DFT results

monoclinic HfO2(001) on amorphous SiO2, O atom (bonded to 1 H at 0.96 Å and 2 Hf at 2.12 to 2.16 Å; bonded to the added H; 0.2 Å into the monoclinic HfO2 from the interface) at an O vacancy with added 2 H (charge +4; 0.1 Å into the amorphous SiO2 from the interface) in a stack / PBEsol ΔSCF on HSE06 geometries (remark: atoms' shifts narrowly missed their lab check; one small model of the interface; the passivant doesn't stay bonded at the defect) / ΔBE (O 1s, same atom, with defect minus without): 3.68 eV / initial-state component of the O 1s CLS vs. the same atom in the defect-free cell: 2.74 eV / final-state term of ΔE_B(O 1s) relative to the same atom in the defect-free model: 0.94 eV